Computed values

1. BaPd2Cu3 (P6/mmm): r2SCAN+SOC V/N 17.7 Å3/atom
2. Ti₂InC MAX phase, ε_[0001] = -0.75%, uniaxial: DFT (PBEsol) V/N 14.6 Å3/atom